First-principles data

Task: estimate the SCAN result for Mo₃Pt₂Cu₃ (R32, No. 155).
Answer: N(E) within ~0.2 eV of EF 0.514 states/eV per atom